Simulation summary

At the PBEsol level, the band of the rock of CH3 bonded to Si (the highest in wavenumber of 3 such; 3 modes per cell) at the reacting site after the step Si-H* + SiMe3(NMe2) → Si-SiMe3* + HNMe2 on hydrogen-terminated silicon (110) with one hydrogen atom on every surface atom (1.3 nm² cell) (remark: not checked against measurements; the product may have lower forms) shows an IR intensity per cell with the field normal to the surface of 76 km/mol.
According to rev-vdW-DF2, the band of the bend of OH bonded to Si (the higher in wavenumber of 2 such; one mode per cell) at the reacting site after the step O-HfCl3* + NH3 → O-HfCl2(NH2)* + HCl (earlier: HfCl4 binds at O-H and loses Cl as HCl) on hydroxylated (101) face of α-cristobalite SiO2 with 4.9 OH nm⁻² present as single silanols (1.6 nm² cell) (remark: not checked against measurements; the product may have lower forms) has an IR intensity per cell with the field normal to the surface of 15 km/mol.
At the rev-vdW-DF2 level, the band of the scissor of NH2 bonded to Si (one mode per cell) at the reacting site after the step N-H* + SiH3(NiPr2) → N-SiH3* + HNiPr2 on β-Si3N4(0001) (NH2: 6.0 nm⁻², NH: 6.0 nm⁻²) (1.5 nm² cell) (remark: not checked against measurements; the product may have lower forms) shows an IR intensity per cell with the field normal to the surface of 26 km/mol.
According to r2SCAN+rVV10, the band of the bend of OH bonded to two Hf (the highest in wavenumber of 3 such; one mode per cell) at the reacting site after the step O-H* + SiMe3(NMe2) → O-SiMe3* + HNMe2 on hydroxylated monoclinic HfO2(001) slab carrying 7.6 bridging OH groups per square nanometer (1.1 nm² cell) (remark: not checked against measurements; the product may have lower forms) has an IR intensity per cell with the field normal to the surface of 0.2 km/mol.